{"compound": "3R-CCl₂Lu₂", "method": "DFT (r2SCAN)", "electron effective mass [m_0]": 0.51}
{"compound": "C₆Ta₃Ti₂V", "space_group": "#2", "system": "Hᵢ⁰, 24-atom cell, from the pure elements", "method": "DFT (LDA)", "remark": "doubtful: it includes the strain energy of another functional's geometry", "energy of formation [eV]": 0.8}
{"compound": "(010)-oriented CdPb₃SeTe₃ surface", "space_group": "#8", "system": "6.6 Å film", "method": "DFT (r2SCAN)", "VBM depth below vacuum [eV]": 4.9}
{"compound": "MoNb₈V₂", "space_group": "#12", "method": "MACE-MPA-0 (machine-learned potential)", "lowest zone-center optical phonon frequency (negative if imaginary) [cm^-1]": 97.58}
{"compound": "(100)-oriented AlNO₂Zn₂ surface", "space_group": "#36", "system": "9.5 Å film", "method": "PBEsol+D3(BJ)", "remark": "doubtful: it includes the strain energy of another functional's geometry", "specific surface energy [J m-2]": 1.4}
{"compound": "Ba2GeP2", "space_group": "P21/c", "system": "Al substituting for Ge, 1 in 8", "method": "GW (G0W0@r²SCAN)", "remark": "doubtful", "calculated maximum gap around the Fermi energy [eV]": 0.612, "calculated energy separation between the highest filled and lowest empty states [eV]": 0.612}
{"compound": "Cs2NiBrCl5", "space_group": "I4mm", "system": "I substituting for Cl (site 1 of 2), 20% I", "method": "DFT (r2SCAN)", "remark": "doubtful", "R(589 nm) [%]": 19.61, "refractive index n (λ = 589 nm)": 1.648, "extinction coefficient at 589 nm": 1.090}
{"compound": "(001)-oriented Ca₂O₃Sc surface", "space_group": "#71", "system": "4.9 Å film", "method": "hybrid DFT (HSE06)", "work function Φ [eV]": 3.1}
{"compound": "CaIrO3-type GeMnO₃", "system": "V_Ge⁰, 30-atom cell", "method": "DFT (r2SCAN)", "remark": "not the ground state", "net spin magnetization integrated over the cell [Bohr magnetons]": 26, "largest on-site spin moment [Bohr magnetons]": 4.549}
{"compound": "Br₂PtSe₂", "system": "Se_Br⁰ in a sheet, 20-atom cell", "method": "DFT-PBEsol", "remark": "doubtful", "CBM depth below vacuum [eV]": 5.6}
{"compound": "(11-20)-oriented CoNi₂Pd surface", "space_group": "#187", "system": "3.8 Å film", "method": "EAM (force field)", "specific surface energy [J m-2]": 1.9}
{"compound": "ZrPd2Cu", "space_group": "I4/mmm", "system": "(100) surface, 7.9 Å film", "method": "DFT (r2SCAN)", "work function Φ [eV]": 4.2}